{"formula": "Bi2GeS4", "sg": "R-3m, rhombohedral", "case": "Li(i)", "xc": "a hydrogen-like model (on r2SCAN+rVV10's band mass)", "remark": "a hydrogen-like estimate", "donor CTL below the CB minimum [eV]": 0.00, "ionisation energy of the defect's deepest level with respect to the closer band edge [eV]": 0.00}
{"formula": "CaNbO4", "sg": "P-1, triclinic", "case": "Sn(Nb)", "xc": "r2SCAN, against HSE06's band edges", "donor CTL below the CB minimum [eV]": 4.51}
{"formula": "B-type Lu2O3", "case": "Na(i)", "xc": "a hydrogen-like model (on r2SCAN's band mass)", "remark": "a hydrogen-like estimate", "donor CTL below the CB minimum [eV]": 0.03, "ionisation energy of the defect's deepest level with respect to the closer band edge [eV]": 0.03}
{"formula": "Bi2MgTe4", "sg": "R-3m, rhombohedral", "case": "V(Te)", "xc": "r2SCAN+rVV10, against HSE06's band edges", "donor CTL below the CB minimum [eV]": 0.75, "defect acceptor level above the valence band edge [eV]": 0.62, "ionisation energy of the defect's deepest level with respect to the closer band edge [eV]": 0.56}
{"formula": "BiSb7Te12", "sg": "C2/m, monoclinic", "case": "Pt(Sb)", "xc": "r2SCAN+rVV10, against HSE06's band edges", "donor CTL below the CB minimum [eV]": 0.26, "defect acceptor level above the valence band edge [eV]": 0.23, "ionisation energy of the defect's deepest level with respect to the closer band edge [eV]": 0.23}
{"formula": "Cu2ZnSiTe3S", "sg": "Cm", "case": "Sb on Si's site", "xc": "r2SCAN, against HSE06's band edges", "donor CTL below the CB minimum [eV]": 0.73, "defect acceptor level above the valence band edge [eV]": 0.68, "ionisation energy of the defect's deepest level with respect to the closer band edge [eV]": 0.43, "defect emission peak energy [eV]": 0.43, "classical barrier for nonradiative carrier capture [eV]": 0.18}
{"formula": "Mg9Si5", "sg": "P63/m, hexagonal", "case": "Cu(i)", "xc": "a hydrogen-like model (on r2SCAN's band mass)", "remark": "a hydrogen-like estimate", "donor CTL below the CB minimum [eV]": 0.00, "ionisation energy of the defect's deepest level with respect to the closer band edge [eV]": 0.00}
{"formula": "Mg2HgTe3", "sg": "Cc, monoclinic", "case": "Na(i)", "xc": "r2SCAN+rVV10, against HSE06's band edges", "donor CTL below the CB minimum [eV]": 0.41, "defect acceptor level above the valence band edge [eV]": 1.67, "ionisation energy of the defect's deepest level with respect to the closer band edge [eV]": 0.41}